1. the gas-phase reaction CH3CH(CH3)CHC(CH3)CH3 → Hdmpd + H2, Hdmpd: 2,4-dimethyl-1,3-pentadiene: transition-state theory on ωB97M(2)//PBE0-D3(BJ) with Lindemann falloff (remark: the same calculation in ωB97M-V missed its lab check on main-group rates) log10 of the rate constant in s⁻¹ at 300 °C in 100 Pa of N₂ -12.5
2. inward diffusion of F at the Si-terminated CoSi2(111) surface, the most weakly bound atom of an adsorbed layer of 10.1 F atoms/nm² (5 per cell), with the others left on the surface, from its most stable site up to 2.58 Å deep to that 2.58 to 5.16 Å deep: r2SCAN+rVV10 + harmonic transition-state theory on rescaled rev-vdW-DF2 geometries and vibrations (remark: not checked against measurements; the thin clean slab is slightly more stable with its upper planes slid; a whole plane shifted sideways, so it may depend on the slab's size; metastable, as a structure with a displaced host atom lies lower) decimal logarithm of the rate constant k in reciprocal seconds at 200 °C 6.6, decimal logarithm of the rate constant k in reciprocal seconds at 300 °C 7.7, decimal logarithm of the rate constant k in reciprocal seconds at 400 °C 8.4